First-principles data

Calculations on CdGeN2 (R-3m) with GLLB-SC yield an electron effective mass of 0.12 electron masses.

Calculations on rock-salt caesium fluoride with GLLB-SC yield an electron effective mass of 0.45 electron masses.

With GFN1-xTB (tight binding), we obtain for zinc-blende carborundum (+0.8% [110] uniaxial strain) (remark: doubtful) an electron effective mass of 0.43 electron masses. Measurements on unstrained SiC (zincblende, F-43m) find an electron mass of 0.31 m_e.

With PBEsol, we obtain for rock-salt calcium sulphide (-1% [001] uniaxial strain) (remark: doubtful) an electron effective mass of 0.40 electron masses.

With mBJ, we obtain for gallium(III) arsenide (GaAs) (under +1.5% shear between [110] and [001]) an electron effective mass of 0.08 electron masses. As measured, unstrained GaAs (F-43m) has an electron mass of 0.067 m_e (bulk).

Calculations on zinc silicon nitride (ZnSiN2) (P3m1) (biaxial ε∥ = +2%, (10-10) plane) with GLLB-SC yield an electron effective mass of 0.25 electron masses.

With r2SCAN, we obtain for Zn2CaP2 (P-3m1) ([0001] axis strained by -3%, remaining dimensions unchanged) an electron effective mass of 0.33 electron masses.

With PBEsol+D3, we obtain for aluminium arsenide (AlAs) (-3.6% [110] uniaxial strain) an electron effective mass of 0.31 electron masses. Experimentally, unstrained AlAs (zinc blende, F-43m) has an electron mass of 0.71 m_e (density-of-states).

With WC, we obtain for boron nitride (BN) (F-43m) (+1.2% [110] uniaxial strain) an electron effective mass of 0.38 electron masses.

With PBE+D3(BJ), we obtain for CuAu-ordered GaAlN2 (P-4m2) (+1.6% biaxial strain in the (001) plane) an electron effective mass of 0.25 electron masses.

Calculations on stishovite (SiO2) (P42/mnm) (-2.4% uniaxial strain along [110]) with GLLB-SC yield an electron effective mass of 0.46 electron masses. In experiments on SiO2 (amorphous), the electron mass is 0.5 m_e (film, tunnelling effective mass, thermally grown thin oxide, Fowler-Nordheim tunnelling).

Calculations on Al3PAs2 (I-4m2) with PBE (remark: doubtful) yield an electron effective mass of 0.33 electron masses.